Computed values

a-HfO₂-coated a-Al₂O₃, Hf atom (bonded to 1 H at 1.90 Å and 5 O at 2.04 to 2.16 Å; bonded to the added H; 1.5 Å into the amorphous HfO2 from the interface) at an O vacancy with added H (charge +1; 0.5 Å into the amorphous HfO2 from the interface) in a stack by HSE (remark: one small model of the interface; includes a wider rearrangement of the stack; atoms move off their sites) → hafnium partial atomic charge (IAO scheme, ground state) 1.48 e